Calculated properties

r2SCAN run on FeSi in P21/c finished: incompressibility = 198 GPa [experiment: FeSi (bcc-type cubic): bulk modulus 225 GPa (300 K)]
r2SCAN run on 3R-ZrCl2 finished: incompressibility = 27 GPa
r²SCAN+rVV10 run on Zn3Cd4Cu3Ni2 in Amm2 finished: incompressibility = 122 GPa
r²SCAN+U run on Fe3VO7 in R3 finished: incompressibility = 74 GPa
r²SCAN+rVV10 run on H6B8O15 in Aem2 finished: incompressibility = 106 GPa
r2SCAN run on AgZn2InS4 in I-42m finished: incompressibility = 69 GPa
r2SCAN run on Pd4S in P-421c finished: incompressibility = 157 GPa
r2SCAN run on Mn5Mo3Zr2Hf2 in R-3m finished: incompressibility = 121 GPa
r2SCAN run on Ti13Sc9N26 in C2/m finished: incompressibility = 209 GPa
r2SCAN run on Mn2Co3Al in Cmmm finished: incompressibility = 143 GPa
r2SCAN run on Cu3CaGe4O12 in Im-3 finished: incompressibility = 235 GPa
r²SCAN+U run on MnTeO4 in I41md finished: incompressibility = 171 GPa
r2SCAN run on IrReTa in I41/amd finished: incompressibility = 315 GPa
r²SCAN+U run on TiCoO4 in I41md finished: incompressibility = 238 GPa
r²SCAN+U+rVV10 run on PbFeO4B in Pnma finished: incompressibility = 79 GPa
r²SCAN+U+rVV10 run on CrAgF7 in C2/m finished: incompressibility = 18 GPa
r2SCAN run on α-MgH2 finished: incompressibility = 53 GPa [experiment: bulk modulus 45 GPa (TiO2 type)]
r²SCAN+U run on Sn2MoO6 in Cc finished: incompressibility = 218 GPa
r²SCAN+rVV10 run on ScGeSeF5 in Imma finished: incompressibility = 50 GPa
r2SCAN run on Pd3Cd in P63/mmc finished: incompressibility = 152 GPa
r2SCAN run on Tl4Pd11NiH3 in P4mm finished: incompressibility = 148 GPa
r2SCAN run on MnB3 in P-6m2 finished: incompressibility = 239 GPa
PBEsol run on Fe4YSi2 in Pnnm finished: incompressibility = 164 GPa
r2SCAN run on Be3WMo2N6 in Cm finished: incompressibility = 249 GPa
r2SCAN run on ScMgCeN3 in Imm2 finished: incompressibility = 148 GPa
r²SCAN+rVV10 run on Zr2Sc6S9 in P-31m finished: incompressibility = 102 GPa
r2SCAN run on CoNi6Ga in P4/mmm finished: incompressibility = 209 GPa
LAK run on Al2Zn3Si3P8 in I-43m finished: incompressibility = 88 GPa
r²SCAN+U run on Co3(AsO4)2 in Cmce finished: incompressibility = 139 GPa
r²SCAN+U run on Zr3Mn2O8 in P4332 finished: incompressibility = 92 GPa
r2SCAN run on Al8Fe4Zr in I4/mmm finished: incompressibility = 128 GPa
r2SCAN run on BaCa2MnPHF4 in R3m finished: incompressibility = 62 GPa